Calculated properties

| Crystal | Case | Theory | Remark | Result |
|---|---|---|---|---|
| α-cristobalite SiO₂(101) slab bearing 4.9 single silanols (≡Si-OH) per square nanometer of surface | band of the rock of CH3 bonded to N (mixed with the antisymmetric N-C stretch of CH3 bonded to N; the 2nd highest in wavenumber of 3 such; 8 modes per cell) at the reacting site after the step O-H* + Mo(NMe2)4 → O-Mo(NMe2)3* + HNMe2, 1.6 nm² cell | GGA-PBEsol | not checked against measurements; the product may have lower forms | infrared intensity (per cell, field normal to the surface) 34 km/mol |
| gas-phase PdF(hfac) → PdF + hfac | hfac: hexafluoroacetylacetonato | PBE0-D3(BJ)//ωB97X-D3(BJ) | not checked against measurements | bond dissociation energy at 0 K 2.85 eV |